DFT results

crystal & space group & theory & remark & maximum zone-center phonon frequency (no LO-TO splitting) [cm^-1] \\
\hline
TiTaPdAl$_{3}$ & Amm2 & MACE-MPA-0 (machine-learned potential) & without LO-TO splitting & 294 \\
MgScCuZn & F$\bar{4}$3m & HSE06 & without LO-TO splitting & 258 \\